{"formula": "Sc₄Sb₃", "sg": "I-43d", "xc": "r2SCAN+rVV10", "total magnetic moment per atom [Bohr magnetons per atom]": 0.41}
{"formula": "bismuth iron molybdate", "sg": "C2/c", "xc": "r2SCAN+U", "total magnetic moment per atom [Bohr magnetons per atom]": 0.00}
{"formula": "Zr₃SiO₈", "sg": "I-42m", "xc": "DFT-HSE06", "total magnetic moment per atom [Bohr magnetons per atom]": 0.00}
{"formula": "Aurivillius-phase Bi₂W₂O₉", "sg": "Pbcn", "xc": "r2SCANh", "total magnetic moment per atom [Bohr magnetons per atom]": 0.00}
{"formula": "ThCr2Si2-type BaCo₂As₂", "xc": "DFT-r2SCAN", "total magnetic moment per atom [Bohr magnetons per atom]": 0.00}
{"formula": "Mo2TeSe3", "sg": "P3m1", "xc": "HSE06+D3", "total magnetic moment per atom [Bohr magnetons per atom]": 0.00}
{"formula": "Ta2Ga", "sg": "I4/mcm", "xc": "DFT-r2SCAN", "total magnetic moment per atom [Bohr magnetons per atom]": 0.00}
{"formula": "NbW₃Mo₂", "sg": "Imma", "xc": "DFT-r2SCAN", "total magnetic moment per atom [Bohr magnetons per atom]": 0.00}
{"formula": "Mn₃Cr(PO₄)₄", "sg": "P-1", "xc": "r2SCAN+U", "total magnetic moment per atom [Bohr magnetons per atom]": 0.62}
{"formula": "Li2CdSnS4", "sg": "Pmn21", "xc": "DFT-r2SCAN", "total magnetic moment per atom [Bohr magnetons per atom]": 0.00}
{"formula": "Zr4FeN2", "sg": "Cmcm", "xc": "DFT-r2SCAN", "total magnetic moment per atom [Bohr magnetons per atom]": 0.00}
{"formula": "NaSnF₅", "sg": "C2/c", "xc": "DFT-r2SCAN", "total magnetic moment per atom [Bohr magnetons per atom]": 0.00}
{"formula": "NaLi₂AsO₄", "sg": "Pmn2₁", "xc": "DFT-HSE06", "total magnetic moment per atom [Bohr magnetons per atom]": 0.00}
{"formula": "Ga₄GeSb₂Te", "sg": "I-42m", "xc": "r2SCAN+rVV10", "total magnetic moment per atom [Bohr magnetons per atom]": 0.00}
{"formula": "ScAgGe", "sg": "P-62m", "xc": "DFT-r2SCAN", "total magnetic moment per atom [Bohr magnetons per atom]": 0.00}
{"formula": "Cs₂SnP₂", "sg": "Ibam", "xc": "HSEsol", "total magnetic moment per atom [Bohr magnetons per atom]": 0.00}
{"formula": "Ba₂Ag₃InSn₄", "sg": "C2", "xc": "DFT-r2SCAN", "total magnetic moment per atom [Bohr magnetons per atom]": 0.00}
{"formula": "2H delafossite silver cobalt oxide", "xc": "r2SCAN+rVV10", "total magnetic moment per atom [Bohr magnetons per atom]": 0.00}
{"formula": "RbThF₅", "sg": "P2₁/c", "xc": "DFT-r2SCAN", "total magnetic moment per atom [Bohr magnetons per atom]": 0.00}
{"formula": "Pt2Al", "sg": "Pmma", "xc": "DFT-r2SCAN", "total magnetic moment per atom [Bohr magnetons per atom]": 0.00}
{"formula": "scandium vanadate", "sg": "Cmcm", "xc": "DFT-r2SCAN", "total magnetic moment per atom [Bohr magnetons per atom]": 0.00}
{"formula": "CaCoRuO₅", "sg": "P-1", "xc": "DFT-r2SCAN", "total magnetic moment per atom [Bohr magnetons per atom]": 0.12}
{"formula": "Ba₂CuUO₆", "sg": "I4/m", "xc": "DFT-r2SCAN", "total magnetic moment per atom [Bohr magnetons per atom]": 0.00}
{"formula": "Y₂Be₂GeO₇", "sg": "P-42₁m", "xc": "DFT-r2SCAN", "total magnetic moment per atom [Bohr magnetons per atom]": 0.00}
{"formula": "Li₂Ti₃O₆", "sg": "Fddd", "xc": "DFT-PBEsol", "total magnetic moment per atom [Bohr magnetons per atom]": 0.00}
{"formula": "MgIrIn₅", "sg": "P4/mmm", "xc": "DFT-r2SCAN", "total magnetic moment per atom [Bohr magnetons per atom]": 0.00}
{"formula": "ScCrO₄", "sg": "Cmmm", "xc": "r2SCAN+U", "total magnetic moment per atom [Bohr magnetons per atom]": 0.17}
{"formula": "SrGe2", "sg": "Pnma", "xc": "r2SCAN+rVV10", "total magnetic moment per atom [Bohr magnetons per atom]": 0.00}
{"formula": "Ca₂MgZn", "sg": "Cmcm", "xc": "DFT-r2SCAN", "total magnetic moment per atom [Bohr magnetons per atom]": 0.00}
{"formula": "MgSc₂Te₄", "sg": "C2/m", "xc": "DFT-HSE06", "total magnetic moment per atom [Bohr magnetons per atom]": 0.00}
{"formula": "K₂MnCr₂S₆", "sg": "C2/m", "xc": "DFT-r2SCAN", "remark": "the magnetic order is undecided", "total magnetic moment per atom [Bohr magnetons per atom]": 0.82}
{"formula": "calcium scandate", "sg": "Pnma", "xc": "DFT-r2SCAN", "total magnetic moment per atom [Bohr magnetons per atom]": 0.00}